When an O atom (bonded to 2 Ga and 1 Zn; 2.90 Å from the defect) at interstitial H (charge -1; as H on metal; nearest metals Zn at 1.6 Å, In at 2.0 Å, Ga at 2.9 Å, Ga at 3.1 Å and In at 3.3 Å) in InGaZnO₄ in a low-density amorphous state at 5.24 g/cm³ is calculated with r2SCAN (remark: not checked against measurements; a learned potential made the glass; usually not the lowest form at this charge; without the cell's charged background, about 0.2 eV higher per unit of positive charge; with the core hole its sign may differ), the O 1s XPS binding energy shift (initial-state approximation) referenced to the mean of all O sites in the defect-free film is -0.35 eV and the initial-state O 1s core-level binding energy shift relative to the same atom in the defect-free structure is -0.16 eV. When an isolated system of one neutral oxygen atom and one neutral iron atom (lowest electronic state found) is calculated with scalar-relativistic r2SCAN, the E_HOMO at R = 0.4 Å is -5.79 eV, the E_HOMO at R = 0.45 Å is -4.29 eV, the E_HOMO at R = 0.5 Å is -3.78 eV, the E_HOMO at R = 0.6 Å is -3.65 eV, the E_HOMO at R = 0.7 Å is -3.53 eV and the E_HOMO at R = 0.8 Å is -3.43 eV. When the gas-phase reaction Ir(EtCp)(chd) + H2 → IrH(chd) + EtCpH (chd: 1,3-cyclohexadiene) is calculated with CCSD(T)//PBE0-D3(BJ) (remark: not checked against measurements; the saddle lies below the separated products; oxidative addition wasn't searched), the apparent enthalpy barrier of the single step at 298 K, relative to infinitely separated reactants is 159.1 kJ mol⁻¹. We ran HSE06 on interstitial Ta in 2H-WS2 (space group P63/mmc) and found that its distance between Ta and its nearest neighbor S in the +2 charge state is 2.49 angstrom, its distance between Ta and its nearest neighbor S in the 0 charge state is 2.30 angstrom and its distance between Ta and its nearest neighbor S in the -1 charge state is 2.28 angstrom. We ran RPBE on a single Mo adatom on 1.5% biaxially tensile-strained Ir(111) (remark: the same calculation in r2SCAN+rVV10 missed its lab check on metal adatoms) and found that its adatom adsorption energy E_ads (gas-phase atom as zero, negative if bound) is -4.826 eV. We ran rev-vdW-DF2 + harmonic transition-state theory on O ingress at the Si-terminated (101̄2) face of NbSi₂ (the most weakly bound atom of an adsorbed layer of 4.9 O atoms/nm² (5 per cell), with the others left on the surface, from its most stable site on the surface to that up to 2.15 Å deep) (remark: not checked against measurements; a lower route may have been missed; the saddle leads to a state with another adatom moved) and found that its common logarithm of the first-order rate constant (s⁻¹) at 200 °C is -7.1, its common logarithm of the first-order rate constant (s⁻¹) at 300 °C is -3.5 and its common logarithm of the first-order rate constant (s⁻¹) at 400 °C is -1.1. When an O atom (bonded to 3 In and 1 Zn; 3.56 Å from the defect) at interstitial H (charge -1; as H on metal; nearest metals In at 1.8 Å, Zn at 1.8 Å, In at 2.8 Å, Zn at 2.8 Å and Zn at 3.0 Å) in amorphous oxide with a metal composition of In:Ga:Zn = 3:1:2 is calculated with LAK on r2SCAN geometries (remark: such values missed their lab check; a learned potential made the glass; usually not the lowest form at this charge; includes a lasting rearrangement of the glass), the nuclear quadrupole coupling constant C_Q of ¹⁷O is 1.99 MHz. We ran r2SCAN with HSE06 band edges on Ni on Hf's site in monoclinic HfO2 (space group P21/c) (remark: such peaks were too low in GaN; this method missed its lab check on levels) and found that its luminescence peak if a centre of charge -1 captures an electron radiatively is 2.79 eV. We ran r2SCAN on a Zn atom (bonded to 4 O; 3.48 Å from the defect) at an O vacancy holding one H (charge +1; as H on metal; the missing O was bonded to 1 In and 2 Ga; nearest metals Ga at 2.0 Å, In at 2.0 Å, Ga at 2.4 Å, Ga at 3.5 Å and Zn at 3.5 Å) in amorphous In-Ga-Zn oxide (In:Ga:Zn = 2:3:1) (remark: such values missed their lab check; a learned potential made the glass) and found that its nuclear quadrupole coupling constant C_Q of ⁶⁷Zn is 27.1 MHz and its quadrupolar asymmetry is 0.41. We ran a mean-field microkinetic model on RPBE//rev-vdW-DF2 (worse than guessing on published processes) on thermal ALD of Mo on Mo(110) from Mo((CH3)3CN)2(N(CH3)2)2, then H2O (doses: 10 Pa for 2 s then 100 Pa for 10 s, with 5 s purges) (remark: this model missed its lab check; the model has no sink for the precursor's carbon, so any that stays limits growth; saturation is unsure, as dense layers rebuild the surface; no growth of Mo, with solid Mo2C favoured; that may be false, as this functional puts deposition too far uphill) and found that its net Mo GPC at 100 °C is 0.00 atoms/nm². When an overlayer of SiH on Si-terminated NiSi₂(111) (1.15 nm² cell) is calculated with rev-vdW-DF2 (remark: not checked against measurements; at best metastable in rev-vdW-DF2), the mean reaction energy per adsorbate for forming the adlayer from SiH₄(g) and H₂(g), at 11.3 nm⁻² is -0.17 eV. When the 15 O atoms (those within 4 Å of the defect) at an O vacancy holding two H (charge 0; as two H on metals; the missing O was bonded to 2 In and 2 Zn; nearest metals In at 2.2 Å, In at 2.2 Å, Zn at 2.6 Å, Zn at 3.1 Å and In at 3.7 Å) in amorphous In-Ga-Zn oxide (In:Ga:Zn = 2:1:2) is calculated with r2SCAN (remark: not checked against measurements; a learned potential made the glass), the site-averaged initial-state O 1s CLBE shift relative to the same sites without the defect is -0.06 eV. When Ga adatom on free-standing 1L 1H-WSe₂ with a WSe6 nanopore (one W and all six Se bonded to it absent) is calculated with r2SCAN+rVV10 (remark: not checked against measurements; the empty opening is metastable; the atom falls into the opening, which then holds it; leaving the opening costs more), the energy barrier for passing through the monolayer from the landing site is 0.00 eV. When 1,2,4-triazole adsorbed on Si(100)-(2×1), with one Cl on each dimer atom (coverage 0.85 per nm², intact) is calculated with rev-vdW-DF2//r2SCAN+rVV10 (remark: not checked against measurements), the energy of adsorption, negative when adsorption is favorable is -0.24 eV. When the reaction N2* → 2 N* on Al-terminated RuAl(100) is calculated with optB88-vdW//rev-vdW-DF2 (remark: the same calculation in rev-vdW-DF2 missed its lab check), the activation barrier relative to the adsorbed reactant is 0.93 eV and the ETS relative to the gas-phase reactant is 0.21 eV. When a rearranged model of F-containing a-Al₂O₃ with HF adsorbed at an areal density of 3.6 nm⁻² (1.11 nm² cell) is calculated with r2SCAN+rVV10 (remark: a rebuilt layer, which a real surface needn't reach; from a provisional projection; one patch of a glass that a learned potential made), the average F–Al ICOHP of added F bonded to 1 Al is -7.37 eV and the mean fluorine–aluminum bond order (ICOBI) for added fluorine bound to 1 Al is 0.59. When the reaction CH₃C(CH₂)C(CH₂)CH₂* + O* → CH₃C(CH)C(CH₂)CH₂* + OH* on the Ru(101̄5) surface is calculated with r2SCAN+rVV10//rev-vdW-DF2 (remark: the same calculation in rev-vdW-DF2 missed its lab check), the barrier height from the separately adsorbed reactants is 1.91 eV. We ran ωB97M-V//ωB97X-D3(BJ) on the polar dissociation of an isolated SnH₂(NH₃) molecule to SnH₂⁻ and NH₃⁺ by electron impact (remark: not checked against measurements) and found that its thermodynamic energy threshold E_thr at 0 K is 9.78 eV. When the reaction BH3(g) → BH2* + H* (dissociative adsorption; BH2 goes to the As atom and H to the Si atom) at the two atoms of one dimer (bare Si and bare As) on clean Si(001)-2×1 (2.36 nm² cell) is calculated with r2SCAN+rVV10 (remark: the adsorbed state is at another site), the ZPE(adsorbed state before reaction) − ZPE(separated reactants) is 0.09 eV. When antimony on the silicon site in sinoite (Si₂N₂O) (charge 0, spin 1/2, about C1 symmetry, nucleus: N with 2 Si at 1.71 to 1.72 Å and 1 Sb at 1.99 Å, 1.99 Å from the atom with the most spin) is calculated with HSE06, the ¹⁴N A-tensor eigenvalue of smallest magnitude is 16.0 MHz, the intermediate-magnitude principal value of the ¹⁴N hyperfine tensor is 16.2 MHz, the ¹⁴N HFC tensor principal value of greatest magnitude is 25.6 MHz and the part of the ¹⁴N hyperfine constant a_iso due to core-electron spin polarization is -2.64 MHz. We ran ωB97M(2)//PBE0-D3(BJ) on the gas-phase reaction MoCl5(OMe) → MoCl5 + OMe (remark: not checked against measurements) and found that its DH_298 (bond dissociation enthalpy) is 205.0 kJ mol⁻¹. We ran r2SCAN with HSE06 band edges on cobalt on the aluminum site in alpha-AlF₃ (space group R3̄c) (remark: a further charge may be stable; this method missed its lab check) and found that its maximum stable charge state, q_max is 1 e and its lowest thermodynamically stable charge state is -1 e. When the gas-phase reaction BiCl2(NEtMe) → BiCl2 + NEtMe is calculated with a collision-limit estimate on CCSD(T)//PBE0-D3(BJ) (remark: not checked against measurements), the log10 of the upper-bound first-order rate constant (s⁻¹) in the high-pressure limit at 200 °C is -1.9, the log10 of the upper-bound first-order rate constant (s⁻¹) in the high-pressure limit at 300 °C is 1.8 and the log10 of the upper-bound first-order rate constant (s⁻¹) in the high-pressure limit at 400 °C is 4.5. We ran r2SCAN-D4//ωB97X-D3(BJ) on electron-impact ion-pair formation from gas-phase C₂F₅I yielding CF₂I⁺ and CF₃⁻ (parent molecule: pentafluoroiodoethane) (remark: not checked against measurements) and found that its thermodynamic energy threshold E_thr at 0 K is 10.16 eV. When the etch step HBr(g) → Br (on 3 W) + H (on 3 W) (HBr breaking its H-Br bond) on bare WC(0001), ending in W (0.88 nm² cell) is calculated with RPBE//r2SCAN+rVV10 (remark: not checked against measurements), the ΔE_rxn (separated reactants → product) is -2.59 eV. When the gas-phase DI channel e⁻ + GeH₂Br₂ → 2e⁻ + GeHBr₂⁺ + H is calculated with PBE0-D3(BJ)//ωB97X-D3(BJ) (remark: not checked against measurements), the thermodynamic energy threshold E_thr at 0 K is 11.14 eV. When a free-standing (100) film of 6 cation layers cut from monoclinic (P21/c) Hf0.5Zr0.5O2 (Hf and Zr in alternate planes, with 1 × (3 O replaced by 2 N) on each face per 27 Å² cell) is calculated with r2SCAN+rVV10 (remark: not checked against measurements), the mean bond length of N bound to 4 cations (inside the film) is 2.10 Å and the mean Bader charge of N bound to 4 cations (inside the film) is -1.58 e. We ran HSE06-D3(BJ)//r2SCAN+rVV10 on the reaction O-H* + SiH2(NHtBu)2 → O-SiH(NHtBu)2* + H2 (first ligand exchange) on (101) face of α-cristobalite (SiO₂) bearing 4.9 single silanols (≡Si–OH) per square nanometre (1.63 nm² cell) and found that its vacuum-referenced LUMO level of the slab after the step and desorption of any gaseous product is -1.01 eV. When Si in place of one Co atom 3.0 Å below the Co/Si-terminated CoSi(100) surface is calculated with RPBE on rescaled rev-vdW-DF2 geometries (remark: the same calculation in rev-vdW-DF2 missed its lab check on pure metals; metastable, as a structure with a displaced host atom lies lower), the E_seg (vs. equivalent site 4.3 Å deep, negative when this site is preferred) is -0.46 eV. When CH₃CH(CH₂)NC(CH₃)NCH(CH₃)CH₃(ads) → CH₃CH(CH)NC(CH₃)NCH(CH₃)CH₃(ads) + H(ads) on the Co(0001) surface is calculated with r2SCAN+rVV10//rev-vdW-DF2 (remark: not checked against measurements), the reaction energy relative to isolated adsorbed species, without coadsorbate interactions is 0.06 eV. When the elementary step Al(N(CH₃)₂)2* + TiF₄* → Al(N(CH₃)₂)2F* + TiF₃* on γ-TiAl(110) with Al termination is calculated with rev-vdW-DF2, the Ti-F separation at the saddle point for the dissociating bond is 2.50 angstrom, the length of the forming Al-F bond in the transition state is 2.10 angstrom, the ν‡ (magnitude of the imaginary frequency, fixed slab) is 133 cm^-1, the net Bader charge on the adsorbate in the activated complex is -2.76 e and the ZPE(TS) − ZPE(reactant state) is -0.01 eV. When MoCl5 adsorbed on a full inhibitor layer of acetic acid (bound by AcOH + OH* → C2H3O2* + H2O; 4.5 per nm²) on hydroxylated monoclinic ZrO₂ (1̄11) surface with a bridging OH density of 4.5 nm⁻² (1.33 nm² cell, gas at 10 Pa) is calculated with transition-state theory on optB88-vdW//r2SCAN+rVV10 (remark: not checked against measurements; with estimated vibrations), the log₁₀ of the equilibrium fractional surface coverage of the undissociated molecule at 400 °C, reactions excluded is -7.1.